Computed values

Compound, System, Method, Remark, "Base-10 logarithm of the defect diffusivity in cm²/s at 100 °C, Fermi energy at the conduction band edge, with trapping at charge 0", "Base-10 logarithm of the defect diffusivity in cm²/s at 200 °C, Fermi energy at the conduction band edge, with trapping at charge 0", "Base-10 logarithm of the defect diffusivity in cm²/s at 300 °C, Fermi energy at the conduction band edge, with trapping at charge 0", "Base-10 logarithm of the defect diffusivity in cm²/s at 400 °C, Fermi energy at the conduction band edge, with trapping at charge 0"
oxygen vacancy point defect in non-crystalline InGaZnO4, "sample #4, 168 atoms", r2SCAN + transition-state theory, a learned potential made the glass; not checked against measurements, -20.6, -16.5, -13.8, -12.0